Task: estimate the DFT-PBEsol result for a neutral vacant Al site ($\mathrm{Va_{Al}}$) (4-fold site) in monoclinic Al$_{2}$CS (Cm, No. 8) (biaxially strained by -1.6% in the (11$\bar{2}$0) plane (ordered-cell indices), supercell of 32 atoms, chemical potentials of the pure elements).
Answer: ΔE$_{f}$ 3.89 eV

Q: What does vdW-DF-C09 give for a neutral vacant Al site ($\mathrm{Va_{Al}}$) (site 2 of 2) in trigonal Al$_{2}$InScN$_{4}$ (P3m1, No. 156) (vs. pure elements, 32 atoms/cell) (remark: doubtful: it includes the strain energy of another functional's geometry)?
A: The ΔE$_{f}$ is 9.05 eV.

Task: estimate the DFT (r2SCAN) result for the neutral H interstitial ($\mathrm{H_{i}}$) in orthorhombic Sn$_{2}$GeSiO$_{8}$ (Cmmm, No. 65) (vs. pure elements, 24 atoms/cell) (remark: doubtful: it includes the strain energy of another functional's geometry).
Answer: ΔE$_{f}$ 1.60 eV

Task: estimate the MS2 result for a neutral Pb-on-Ca antisite ($\mathrm{Pb_{Ca}}$) in tetragonal Ti$_{2}$PbCaO$_{6}$ (P4mm, No. 99) (vs. pure elements, 40 atoms/cell) (remark: doubtful: it includes the strain energy of another functional's geometry).
Answer: ΔE$_{f}$ 4.19 eV